Simulation summary

sodium magnesium fluoride (Pnma, no. 62) by optB88-vdW => c$_{33}$ 120 GPa, c$_{44}$ 39.6 GPa, c$_{66}$ 45.3 GPa